compound	space group	system	method	result
orthorhombic Ga5P2Sb3	No. 44	(0 1 0) facet, 10.3 Å thick film	PBEsol	surface energy 0.56 J/m2
orthorhombic MgVO3	No. 63	point defect C_{O} (4-fold site), substitution level 1/18	PBEsol	net spin moment of the cell 4 μB; largest spin moment on one atom 0.744 μB